| crystal | symmetry | case | method | remark | result |
|---|---|---|---|---|---|
| Heusler ZrCu₂In | - | (1 1 0) face, 6.7 Å thin film | DFT-r2SCAN | - | density of states within about 0.2 eV of the Fermi level 0.621 states/eV per atom |
| BaZnAl2 | R-3m | (11-20) surface, 8.6 Å film | r2SCAN+D3(BJ)-ATM | - | surface energy 0.8 J/m² |
| Pd₃AgSe₆ | R3 | - | LAK | doubtful | density of states within about 0.4 eV of the Fermi level 0.418 states/eV per atom |
| CdAlAsSe | R3m | (112̄0) face, 6.2 Å thin film | DFT-r2SCAN | - | ionization potential 5.6 eV |
| Mg₂RhIn | Cmcm | - | DFT-PBEsol | - | density of states within about 0.4 eV of the Fermi level 0.435 states/eV per atom; energy of mixing from Rh3In and Mg3In in the P63/mmc structure -226.1 meV/atom |
| Lu₃TaO₇ | C222₁ | point defect La_{Lu} (7-fold site), 1/12 substitution | DFT-HSE06 | - | theoretical widest gap near the Fermi level 5.040 eV; theoretical gap between filled and empty levels 5.040 eV |
| FrNa₂P | Pmmn | neutral point defect V_{P}, 32-atom cell, μi = μi(pure element) | DFT-PBEsol | - | defect formation energy 2.1 eV |
| Sc₂RuGeSi | C2/m | (0 1 0) face, 8.1 Å thin film | PET-OMat-S (machine-learned potential) | - | surface energy 1.7 J/m² |
| Mg₂GaGe | P2₁/m | (0 1 0) face, 4.0 Å thin film | r2SCAN+SOC | - | electron affinity 3.9 eV |
| Ru₂PtGa₃ | P4/mmm | (1 1 0) face, 8.6 Å thin film | DFT-HSE06 | - | density of states within about 0.2 eV of the Fermi level 0.404 states/eV per atom |
| HfZrS₃Te | P3̄m1 | point defect Cl_{S} (site 3 of 3), 1/18 substitution | DFT-r2SCAN | - | density of states within about 0.4 eV of the Fermi level 0.274 states/eV per atom |
| Y₈InSe₄ | I4/m | (1 0 1) face, 7.5 Å thin film | DFT-r2SCAN | - | surface energy 1.0 J/m² |
| MnNiF₆ | R3̄ | (112̄0) face, 12.4 Å thin film | HISS | - | net moment 0.6 μB per atom |
| Ba₂Pt₃ | Cmce | (1 1 0) face, 9.7 Å thin film | DFT-r2SCAN | - | density of states within about 0.2 eV of the Fermi level 0.378 states/eV per atom |
| IrCo₂Pt | R3̄m | - | DFT-PBEsol | without LO-TO splitting | top optical phonon 267 cm⁻¹ |
| FrAuSe | Cmcm | (1 0 0) face, 10.9 Å thin film | r2SCAN+D4 | - | ionization potential 4.1 eV |
| RuAgF₆ | P3̄1c | point defect O_{F}, doped with 2.78% oxygen | DFT-r2SCAN | - | net spin moment of the cell 17 μB; largest spin moment on one atom 1.801 μB |
| InSb₂Se | R3m | freestanding sheet, thickness of 3 layers | HSEsol | doubtful | work function 5.4 eV |
| TaW₂Mo₄ | I4mm | (1 1 0) face, 4.5 Å thin film | DFT-HSE06 | doubtful: it includes the strain energy of another functional's geometry | surface energy 3.3 J/m² |
| CoSI | C2/m | sheet, 1 layer | GW (G0W0 from PBEsol) | - | theoretical band gap 1.3 eV |
| K4In3GaS8 | P1 | - | DFT-r2SCAN | - | energy of formation -1.1 eV per atom |
| La₅Si₂Sb | Fmmm | neutral point defect Sb_{Si} (site 2 of 2), 32-atom cell, μi = μi(pure element) | MACE-MPA-0 (machine-learned potential) | - | defect formation energy -0.7 eV |
| ZrPd6Si4 | P-6m2 | Cd substituting for Pd (11-fold site), 1 in 36 | DFT-PBEsol | doubtful | substitution energy 2.0 eV |
| pyrite-type SiN₂ | - | (0 0 1) face, 6.7 Å thin film | WC | - | ionization potential 5.8 eV |